Q: What does r2SCAN+rVV10 give for Nb3Te(100) on top of LaN(100) (remark: this method failed a lab check: work of separation)?
A: The separation work is 2.18 J/m2.

Task: estimate the r2SCAN+rVV10 result for Ni(111)/Na2O(111) (antifluorite type) (remark: this method failed a lab check: a work of adhesion's change between two substrates).
Answer: ideal work of separation (W_sep) 0.620 J/m2, work of adhesion (capped at twice the metal surface energy) 0.625 J/m2 and contact angle 138 °

Task: estimate the r2SCAN+rVV10 with HSE06 band edges result for Pm-3m TlCl(100) on R-3 La4Ti3O12(10-14).
Answer: valence band offset ΔEv (positive if lower in the substrate) 1.37 eV and conduction band offset ΔEc (positive if lower in the substrate) -0.862 eV

Q: What does r2SCAN+rVV10 with HSE06 band edges give for Fm-3m LaH2(110) on Pnma Sb2Se3(100) (remark: this method failed a lab check: a barrier's change between two metals on one substrate)?
A: The ΦBn is 0.989 eV and the ΦBp is 0.352 eV.

Q: What does r2SCAN+rVV10 with HSE06 band edges give for HfGe2(010)/HfS2(0001) (remark: this method failed a lab check: a barrier's change between two metals on one substrate)?
A: The ΦBn is 0.208 eV and the ΦBp is 1.64 eV.

Task: estimate the a dielectric-dependent hybrid with spin–orbit coupling result for the interface of PbZrxSn1−xO3 (x = 0.25) with BaSnO3 on a (001) PbZr0.25Sn0.75O3 substrate.
Answer: valence band offset ΔEv (positive if lower in the second layer) 1.07 eV, calculated energy gap of the first layer 3.79 eV and calculated energy gap of the second layer 3.26 eV

Q: What does r2SCAN+rVV10 give for PdSe(100) on top of RbErO2(0001)?
A: The separation work is 0.506 J/m2, the minimum atom–atom distance between film and substrate is 3.33 Å and the interface dipole potential step ΔV is 3.86 eV.

Task: estimate the DFT (r2SCAN) result for the (131) surface of La3GaO6 [Cmc21].
Answer: specific surface energy 1.09 J/m2

Q: What does r2SCAN+rVV10 with HSE06 band edges give for P41212 SiO2(101) on P63/mmc MoSe2(0001)?
A: The valence band offset ΔEv (positive if lower in the substrate) is -4.24 eV and the conduction band offset ΔEc (positive if lower in the substrate) is 1.91 eV.

Q: What does r2SCAN+rVV10 give for SnTe(100) on top of AlN(10-10)?
A: The separation work is 1.02 J/m2, the minimum atom–atom distance between film and substrate is 2.24 Å and the interface dipole potential step ΔV is 0.0165 eV.

Q: What does r2SCAN+rVV10 give for P63mc GaN(11-20) on Fd-3m Si(100)?
A: The separation work is 2.19 J/m2, the minimum atom–atom distance between film and substrate is 1.80 Å and the interface dipole potential step ΔV is -0.801 eV.

Q: What does r2SCAN+rVV10 give for MgBr2(0001) on top of NaYS2(10-14), lattice match 4?
A: The separation work is 0.202 J/m2, the minimum atom–atom distance between film and substrate is 3.39 Å and the interface dipole potential step ΔV is -0.232 eV.

Q: What does r2SCAN+rVV10 give for Pm-3m ErMg(110) on Fddd TiSi2(001), fit 4?
A: The separation work is 2.65 J/m2, the minimum atom–atom distance between film and substrate is 2.61 Å and the junction contact potential is 0.160 eV.

Q: What does r2SCAN+rVV10 give for Mg(0001) on top of MnSb(10-10)?
A: The separation work is 1.07 J/m2, the minimum atom–atom distance between film and substrate is 2.81 Å and the junction contact potential is -0.818 eV.

Q: What does r2SCAN+rVV10 give for I41md NbAs(101) on Im-3m Mo(110)?
A: The separation work is 4.25 J/m2, the minimum atom–atom distance between film and substrate is 2.50 Å and the junction contact potential is -0.233 eV.

Task: estimate the DFT (r2SCAN) result for HfTaN3 [Pnma, no. 62].
Answer: net magnetic moment μ 0.00 μB/atom

Q: What does r2SCAN+rVV10 give for ScGe(001) on top of CoSn2(101)?
A: The separation work is 1.51 J/m2, the minimum atom–atom distance between film and substrate is 2.31 Å and the junction contact potential is -0.717 eV.

Task: estimate the DFT (r2SCAN) result for La5Ga2Bi [I4/mcm].
Answer: atomic volume 31.8 A^3/atom

Q: What does r2SCAN+rVV10 give for P213 CoSi(110) on P3121 Te(10-10) (remark: this method failed a lab check: work of separation)?
A: The separation work is 1.19 J/m2.

Q: What does a dielectric-dependent hybrid with spin–orbit coupling give for β-Al0.5In0.5GaO3/β-Al1.5In0.5O3 on β-Al0.5In0.5GaO3(010)?
A: The conduction band offset ΔEc (positive if lower in the first layer) is 0.855 eV, the calculated energy gap of the first layer is 4.68 eV and the calculated energy gap of the second layer is 5.94 eV.

Task: estimate the r2SCAN+rVV10 result for In(101)/AlF3(10−10) (rhombohedral trifluoride type).
Answer: vertical distance across the interface 2.85 Å

Q: What does r2SCAN+rVV10 with HSE06 band edges give for BP(110) on a SnO2(110) substrate?
A: The valence band offset ΔEv (positive if lower in the substrate) is 2.42 eV and the conduction band offset ΔEc (positive if lower in the substrate) is 1.52 eV.

Q: What does r2SCAN+rVV10 with HSE06 band edges give for P-4m2 InGaSb2(100) [zincblende (110)] on I-42d AgGaTe2(101)?
A: The valence band offset ΔEv (positive if lower in the substrate) is 0.496 eV and the conduction band offset ΔEc (positive if lower in the substrate) is -0.451 eV.

Q: What does r2SCAN+rVV10 give for BaSrTi2O6(110) [perovskite (100)] on top of ZnSb(100)?
A: The separation work is 0.439 J/m2, the minimum atom–atom distance between film and substrate is 1.99 Å and the interface dipole potential step ΔV is -0.804 eV.